Computed values

PET-MAD-S 1.6 (machine-learned potential) gives Cu2GaBSe4 in Ama2 a Hill shear modulus of 34.50 GPa, a Young's modulus E in the Hill approximation of 89.41 GPa, a ν_VRH of 0.296, a longitudinal sound velocity v_l (polycrystalline) of 4.613 km/s, a S-wave velocity of the polycrystalline material of 2.483 km/s and a Θ_D (elastic) of 307.0 K.
r2SCAN predicts that TiSiC2 in P63mc (-1.5% uniaxial strain along [11-20]) has a volume per atom of 12 Å^3/atom.